First-principles data

We ran r²SCAN on a (11-20)-oriented surface of rhombohedral LaAg2Zn (R-3m) (9.1 Å thin film) and found that its mean distance to the nearest neighbour is 2.817 Å, its distance between the film's outermost nuclei is 6.936 Å and its shortest distance between two atoms is 2.709 Å. When tetragonal YInAl2 (P4/mmm) is calculated with LDA, the density of states within about 0.4 eV of the Fermi level is 0.377 states/eV per atom.